First-principles data

Crystal; Space group; observed; Method; Remark; Formation energy from the elements [eV per atom]
NaLiMg2Pd2H6; P-3m1; -; PBE; -; -0.17
hexagonal InLi₄Ge; P-6m2, #187; -; revTPSS; doubtful: it includes the strain energy of another functional's geometry; -0.25
BaMg2; P63/mmc; formation enthalpy = -6.4 kJ/mol (Laves phase); LDA; -; -0.11
rhombohedral HfSiC₂; R3m, #160; -; AM05; -; 0.00
ScAlP2; P3m1; -; PBE; -; -0.75
trigonal AlGa₂N₂Sb; P3m1, #156; -; MACE-MPA-0 (machine-learned potential); -; -0.50
monoclinic ordered Ge₁.₅Si₁.₅N₄; C2, #5; -; LAK; doubtful: it includes the strain energy of another functional's geometry; -0.63
trigonal ordered Si₀.₁₂₅Ge₀.₈₇₅; P3m1, #156; -; PBEsol; -; 0.01